Computed values

TaTiSi (P4/nmm, no. 129) / HSE06 (remark: without LO-TO splitting) / highest phonon wavenumber at q = 0 (without LO–TO splitting) 398 cm^-1
Te₂SbAsCl₂ (#8) / rVV10 / lowest optical phonon frequency at Γ (imaginary shown as negative) 25.08 cm^-1